Calculated properties

## Sn2ZrNbO6 (tin zirconium niobium oxide) (space group No. 160)
r²SCAN results
V/N: 14.2 Å^3/atom

## Ga2PAs (space group Cm), on the lattice of In2PAs
GGA-PBE results
calculated band gap: 0.00 eV
observed: unstrained GaP0.5As0.5 (alloy, F-43m): band gap = 2.05 eV